A complex of a zinc substitutional on aluminum and a hafnium substitutional on aluminum in alpha-Al2O3 (most favourable atomic arrangement for each defect charge) was studied in DFT-HSE06 (remark: the supercell may bias an open shell's anisotropy; not checked against measurements), where its lowest principal value of the elastic dipole tensor for q = +1, EF = E_VBM (positive = expansive) equals 20.2 eV, its intermediate principal value of the elastic dipole tensor (positive = expansive) for charge state +1, Fermi level at the VBM equals 24.8 eV and its maximum eigenvalue of the elastic dipole tensor Pij for q = +1 and EF = E_VBM (positive = expansive) equals 26.9 eV.

A complex of a germanium substitutional on gallium and a calcium substitutional on gallium in GaN (most favourable atomic arrangement for each defect charge) was studied in DD-r2SCAN (remark: not checked against measurements), where its P_min (q = 0), lowest principal value of the elastic dipole tensor Pij (P > 0 for expansion) equals 10.9 eV, its middle principal value of the elastic dipole tensor Pij at q = 0 (positive = expands the crystal) equals 13.4 eV and its elastic dipole tensor, max. principal value (q = 0, > 0 for expansion) equals 13.7 eV.

Within DFT-r2SCAN, a complex of an oxygen vacancy and a zirconium substitutional on lanthanum in A-La2O3 (most favourable atomic arrangement for each defect charge) (remark: not checked against measurements) is found to have a lowest principal value of the elastic dipole tensor for q = +3, EF = E_VBM (positive = expansive) of -9.9 eV, an intermediate principal value of the elastic dipole tensor (positive = expansive) for charge state +3, Fermi level at the VBM of -9.6 eV and a maximum eigenvalue of the elastic dipole tensor Pij for q = +3 and EF = E_VBM (positive = expansive) of 2.8 eV.

A complex of an oxygen vacancy and a calcium substitutional on lanthanum in rhombohedral perovskite LaAlO3 (most favourable atomic arrangement for each defect charge) was studied in DD-r2SCAN (remark: rough, as the host's stress is far from linear; the pair may not be bound; not checked against measurements), where its lowest principal value of the elastic dipole tensor for q = -1, EF = E_VBM (positive = expansive) equals -7.8 eV, its intermediate principal value of the elastic dipole tensor (positive = expansive) for charge state -1, Fermi level at the VBM equals -2.6 eV and its maximum eigenvalue of the elastic dipole tensor Pij for q = -1 and EF = E_VBM (positive = expansive) equals -2.1 eV.

A complex of a magnesium substitutional on scandium and a fluorine substitutional on oxygen in C-type Sc2O3 (most favourable atomic arrangement for each defect charge) was studied in DFT-r2SCAN (remark: the pair may not be bound; not checked against measurements), where its lowest principal value of the elastic dipole tensor for q = -2, EF = E_VBM (positive = expansive) equals 2.5 eV, its intermediate principal value of the elastic dipole tensor (positive = expansive) for charge state -2, Fermi level at the VBM equals 5.9 eV and its maximum eigenvalue of the elastic dipole tensor Pij for q = -2 and EF = E_VBM (positive = expansive) equals 6.1 eV.

A complex of a tin substitutional on zinc and a copper substitutional on zinc in ZnO (most favourable atomic arrangement for each defect charge) was studied in DFT-HSE06 (remark: not checked against measurements), where its lowest principal value of the elastic dipole tensor for q = +2, EF = E_VBM (positive = expansive) equals 8.6 eV, its intermediate principal value of the elastic dipole tensor (positive = expansive) for charge state +2, Fermi level at the VBM equals 11.5 eV and its maximum eigenvalue of the elastic dipole tensor Pij for q = +2 and EF = E_VBM (positive = expansive) equals 12.7 eV.

Within DFT-HSE06, Be on B's site next to a vacancy of B in BN (space group F-43m) (in the lowest form on its migration path) (remark: the pair may not be bound; not checked against measurements) is found to have a lowest principal value of the elastic dipole tensor for q = -4, EF = E_VBM (positive = expansive) of 18.2 eV, an intermediate principal value of the elastic dipole tensor (positive = expansive) for charge state -4, Fermi level at the VBM of 18.6 eV and a maximum eigenvalue of the elastic dipole tensor Pij for q = -4 and EF = E_VBM (positive = expansive) of 18.8 eV.

Within DFT-HSE06, the gallium–vacancy pair in Ge (most favourable atomic arrangement for each defect charge) is found to have a P_min (q = 0), lowest principal value of the elastic dipole tensor Pij (P > 0 for expansion) of -10.0 eV, a middle principal value of the elastic dipole tensor Pij at q = 0 (positive = expands the crystal) of -4.4 eV and an elastic dipole tensor, max. principal value (q = 0, > 0 for expansion) of -1.0 eV.

Within DD-r2SCAN, a complex of a sulfur vacancy and a chlorine substitutional on sulfur in zinc-blende ZnS (most favourable atomic arrangement for each defect charge) (remark: the pair may not be bound; not checked against measurements) is found to have a lowest principal value of the elastic dipole tensor for q = +3, EF = E_VBM (positive = expansive) of 15.9 eV, an intermediate principal value of the elastic dipole tensor (positive = expansive) for charge state +3, Fermi level at the VBM of 16.7 eV and a maximum eigenvalue of the elastic dipole tensor Pij for q = +3 and EF = E_VBM (positive = expansive) of 16.7 eV.

Within DD-r2SCAN, a selenium divacancy in ZnSe (most favourable atomic arrangement for each defect charge) (remark: not checked against measurements) is found to have a P_min (q = 0), lowest principal value of the elastic dipole tensor Pij (P > 0 for expansion) of -12.7 eV, a middle principal value of the elastic dipole tensor Pij at q = 0 (positive = expands the crystal) of -9.5 eV and an elastic dipole tensor, max. principal value (q = 0, > 0 for expansion) of -5.9 eV.

Within DFT-r2SCAN, Ga on As's site next to S on As's site in zinc-blende GaAs (space group F-43m) (in its lowest form at each charge) is found to have a lowest principal value of the elastic dipole tensor for q = -1, EF = E_VBM (positive = expansive) of 0.2 eV, an intermediate principal value of the elastic dipole tensor (positive = expansive) for charge state -1, Fermi level at the VBM of 0.8 eV and a maximum eigenvalue of the elastic dipole tensor Pij for q = -1 and EF = E_VBM (positive = expansive) of 1.5 eV.

Interstitial B in zinc-blende GaP (space group F-43m) (in the lowest form on its migration path) was studied in DFT-r2SCAN (remark: a rival form or path lies close; not checked against measurements), where its lowest principal value of the elastic dipole tensor for q = -1, EF = E_VBM (positive = expansive) equals -2.2 eV, its intermediate principal value of the elastic dipole tensor (positive = expansive) for charge state -1, Fermi level at the VBM equals 1.5 eV and its maximum eigenvalue of the elastic dipole tensor Pij for q = -1 and EF = E_VBM (positive = expansive) equals 18.4 eV.

A complex of a sulfur substitutional on nitrogen and a lithium substitutional on aluminum in AlN (most favourable atomic arrangement for each defect charge) was studied in DD-r2SCAN (remark: not checked against measurements), where its lowest principal value of the elastic dipole tensor for q = -1, EF = E_VBM (positive = expansive) equals 10.5 eV, its intermediate principal value of the elastic dipole tensor (positive = expansive) for charge state -1, Fermi level at the VBM equals 21.3 eV and its maximum eigenvalue of the elastic dipole tensor Pij for q = -1 and EF = E_VBM (positive = expansive) equals 22.4 eV.

Mg on Hf's site next to Zr on Hf's site in HfO2 (space group Pca21) (in its lowest form at each charge) was studied in DD-r2SCAN (remark: not checked against measurements), where its P_min (q = 0), lowest principal value of the elastic dipole tensor Pij (P > 0 for expansion) equals -2.9 eV, its middle principal value of the elastic dipole tensor Pij at q = 0 (positive = expands the crystal) equals 5.7 eV and its elastic dipole tensor, max. principal value (q = 0, > 0 for expansion) equals 10.5 eV.

A complex of an oxygen interstitial and a sulfur substitutional in Si (most favourable atomic arrangement for each defect charge) was studied in DD-r2SCAN, where its lowest principal value of the elastic dipole tensor for q = +1, EF = E_VBM (positive = expansive) equals -0.5 eV, its intermediate principal value of the elastic dipole tensor (positive = expansive) for charge state +1, Fermi level at the VBM equals 6.8 eV and its maximum eigenvalue of the elastic dipole tensor Pij for q = +1 and EF = E_VBM (positive = expansive) equals 17.8 eV.

Within DD-r2SCAN, a complex of a phosphorus substitutional on silicon and a nitrogen substitutional on oxygen in zircon-type ZrSiO4 (most favourable atomic arrangement for each defect charge) (remark: the supercell may bias an open shell's anisotropy; not checked against measurements) is found to have a lowest principal value of the elastic dipole tensor for q = +1, EF = E_VBM (positive = expansive) of -2.4 eV, an intermediate principal value of the elastic dipole tensor (positive = expansive) for charge state +1, Fermi level at the VBM of 0.0 eV and a maximum eigenvalue of the elastic dipole tensor Pij for q = +1 and EF = E_VBM (positive = expansive) of 3.6 eV.

Within DD-r2SCAN, Al on Si's site next to interstitial Li in alpha-quartz SiO2 (space group P3221) (in its lowest form at each charge) (remark: not checked against measurements) is found to have a P_min (q = 0), lowest principal value of the elastic dipole tensor Pij (P > 0 for expansion) of 1.7 eV, a middle principal value of the elastic dipole tensor Pij at q = 0 (positive = expands the crystal) of 2.4 eV and an elastic dipole tensor, max. principal value (q = 0, > 0 for expansion) of 5.9 eV.

A nickel interstitial in zircon-type HfSiO4 (in the most stable geometry along its diffusion pathway) was studied in DFT-HSE06 (remark: not checked against measurements), where its P_min (q = 0), lowest principal value of the elastic dipole tensor Pij (P > 0 for expansion) equals 6.2 eV, its middle principal value of the elastic dipole tensor Pij at q = 0 (positive = expands the crystal) equals 10.6 eV and its elastic dipole tensor, max. principal value (q = 0, > 0 for expansion) equals 12.2 eV.

Within DFT-HSE06, a complex of a nitrogen substitutional on oxygen and a nitrogen substitutional on oxygen in alpha-quartz GeO2 (most favourable atomic arrangement for each defect charge) (remark: not checked against measurements) is found to have a P_min (q = 0), lowest principal value of the elastic dipole tensor Pij (P > 0 for expansion) of -13.8 eV, a middle principal value of the elastic dipole tensor Pij at q = 0 (positive = expands the crystal) of -3.9 eV and an elastic dipole tensor, max. principal value (q = 0, > 0 for expansion) of 4.0 eV.

An iridium substitutional on gallium in CuAu-type InGaAs2 (atomically ordered alloy, global-minimum geometry for each charge state q) was studied in DFT-r2SCAN (remark: not checked against measurements), where its lowest principal value of the elastic dipole tensor for q = +1, EF = E_VBM (positive = expansive) equals -3.9 eV, its intermediate principal value of the elastic dipole tensor (positive = expansive) for charge state +1, Fermi level at the VBM equals -2.2 eV and its maximum eigenvalue of the elastic dipole tensor Pij for q = +1 and EF = E_VBM (positive = expansive) equals 3.7 eV.

Within DD-r2SCAN, a complex of a zinc substitutional on gallium and a tin substitutional on gallium in β-Ga2O3 (most favourable atomic arrangement for each defect charge) (remark: the pair may not be bound; the supercell may bias an open shell's anisotropy; not checked against measurements) is found to have a lowest principal value of the elastic dipole tensor for q = +2, EF = E_VBM (positive = expansive) of 13.4 eV, an intermediate principal value of the elastic dipole tensor (positive = expansive) for charge state +2, Fermi level at the VBM of 15.0 eV and a maximum eigenvalue of the elastic dipole tensor Pij for q = +2 and EF = E_VBM (positive = expansive) of 15.7 eV.

Within DD-r2SCAN, a complex of a beryllium vacancy and a lithium substitutional on beryllium in wurtzite BeO (most favourable atomic arrangement for each defect charge) (remark: the pair may not be bound; not checked against measurements) is found to have a lowest principal value of the elastic dipole tensor for q = -2, EF = E_VBM (positive = expansive) of -1.1 eV, an intermediate principal value of the elastic dipole tensor (positive = expansive) for charge state -2, Fermi level at the VBM of 20.7 eV and a maximum eigenvalue of the elastic dipole tensor Pij for q = -2 and EF = E_VBM (positive = expansive) of 20.9 eV.

A complex of a chlorine substitutional on carbon and a boron substitutional on carbon in 4H-SiC (most favourable atomic arrangement for each defect charge) was studied in DFT-r2SCAN (remark: not checked against measurements), where its lowest principal value of the elastic dipole tensor for q = +1, EF = E_VBM (positive = expansive) equals 20.0 eV, its intermediate principal value of the elastic dipole tensor (positive = expansive) for charge state +1, Fermi level at the VBM equals 24.0 eV and its maximum eigenvalue of the elastic dipole tensor Pij for q = +1 and EF = E_VBM (positive = expansive) equals 24.7 eV.

A complex of a phosphorus vacancy and a carbon substitutional on phosphorus in InP (most favourable atomic arrangement for each defect charge) was studied in DFT-r2SCAN, where its P_min (q = 0), lowest principal value of the elastic dipole tensor Pij (P > 0 for expansion) equals -18.3 eV, its middle principal value of the elastic dipole tensor Pij at q = 0 (positive = expands the crystal) equals -12.2 eV and its elastic dipole tensor, max. principal value (q = 0, > 0 for expansion) equals -9.0 eV.

Within DD-r2SCAN, a complex of a nitrogen substitutional on oxygen and a nitrogen substitutional on oxygen in MgO (most favourable atomic arrangement for each defect charge) (remark: the supercell may bias an open shell's anisotropy; not checked against measurements) is found to have a lowest principal value of the elastic dipole tensor for q = +2, EF = E_VBM (positive = expansive) of 6.7 eV, an intermediate principal value of the elastic dipole tensor (positive = expansive) for charge state +2, Fermi level at the VBM of 12.7 eV and a maximum eigenvalue of the elastic dipole tensor Pij for q = +2 and EF = E_VBM (positive = expansive) of 28.1 eV.

Within DFT-HSE06, a complex of a germanium substitutional on yttrium and a calcium substitutional on yttrium in C-type Y2O3 (most favourable atomic arrangement for each defect charge) (remark: not checked against measurements) is found to have a P_min (q = 0), lowest principal value of the elastic dipole tensor Pij (P > 0 for expansion) of -9.1 eV, a middle principal value of the elastic dipole tensor Pij at q = 0 (positive = expands the crystal) of -7.1 eV and an elastic dipole tensor, max. principal value (q = 0, > 0 for expansion) of -3.7 eV.

Within DD-r2SCAN, a vacancy of Zn next to a vacancy of Zn in ZnTe (space group F-43m) (in its lowest form at each charge) (remark: the pair may not be bound; not checked against measurements) is found to have a lowest principal value of the elastic dipole tensor for q = -3, EF = E_VBM (positive = expansive) of -11.4 eV, an intermediate principal value of the elastic dipole tensor (positive = expansive) for charge state -3, Fermi level at the VBM of -7.9 eV and a maximum eigenvalue of the elastic dipole tensor Pij for q = -3 and EF = E_VBM (positive = expansive) of -7.0 eV.